Si(100)-2×1 with each dimer capped by one NH2 and one H and all NH2 aligned along one side of the row, etch step (*Si)2(*SiH)Si(NH2) + HF(g) + H2O(g) → (*Si)2SiF(NH2) + *SiH2 + H2O(g) (HF breaking the Si-Si dimer bond, with H2O as the proton's relay), simulation box with 1.18 nm² in-plane area by r2SCAN+rVV10 => zero-point correction to the activation barrier (from the adsorbed state) -0.11 eV